According to r2SCAN+U, Sr4NiO6 in R-3c (at T = 300 K) has an a-axis lattice thermal conductivity of a single 100 nm grain of 2.9 W m⁻¹ K⁻¹, a single-grain lattice thermal conductivity κ_l (b axis, 100 nm grain) of 2.9 W m⁻¹ K⁻¹ and a c-axis κ_ph within one 100 nm crystallite of 3.7 W m⁻¹ K⁻¹.
According to DFT (r2SCAN), Na3GaS3 in P21/c has a one-dimensional root-mean-square displacement of sodium at 0 K of 7.7 pm, a one-dimensional root-mean-square displacement of sodium at 300 K of 16.6 pm, a one-dimensional root-mean-square displacement of sulfur at 0 K of 6.2 pm, a one-dimensional root-mean-square displacement of sulfur at 300 K of 14.4 pm, a one-dimensional root-mean-square displacement of gallium at 0 K of 4.6 pm and a one-dimensional root-mean-square displacement of gallium at 300 K of 11.9 pm.
According to DFT (r2SCAN), Al4GeO8 in C2/m (at T = 300 K) has a median v_g (heat carriers, highest-κ direction) of 3.8 km s⁻¹ and a median relaxation time of heat-carrying phonons along the highest-κ direction of 6.9 ps.
At the r2SCAN+rVV10 and r2SCAN level, ZnInGaTeSe3 in P1 (remark: signs depend on the cell's orientation) shows a piezoelectric strain constant d31 of 2.1 pC/N, a piezoelectric strain constant d32 of -1.5 pC/N, a piezoelectric strain constant d33 of -0.3 pC/N, a piezoelectric strain constant d34 of 0.7 pC/N, a piezoelectric strain constant d35 of 1.4 pC/N and a piezoelectric strain constant d36 of -6.6 pC/N.
At the r2SCAN+U level, Co2FeSnO6 in R3 shows a specific isochoric heat capacity c_v at T = 298 K of 0.481 J g⁻¹ K⁻¹.
At the r2SCAN and r2SCAN+rVV10 level, SrMgTe2 in R-3m shows a high-frequency dielectric constant ε_∞ of 6.35, an ε_ionic of 8.10, a refractive index n of 2.52, a birefringence Δn of 0.020, a below-gap reflectance of 0.187 and a clamped-ion polarisability of 19.1 Å³ per formula unit.
At the DFT (r2SCAN) level, CsPO2N2H4 in P43212 shows an electron Fröhlich coupling constant of 3.20, a binding energy of the electron polaron of 108 meV, a polaron effective mass m*_p (electron) of 0.88 m_e, an α_h of 8.08 and an average ħω_LO of 32 meV.
According to DFT (r2SCAN), β-VO(PO4) in Pnma (at 300 K) has a phonon frequency below which 50% of the heat is carried of 76 cm-1 and a phonon frequency below which 90% of the heat is carried of 344 cm-1.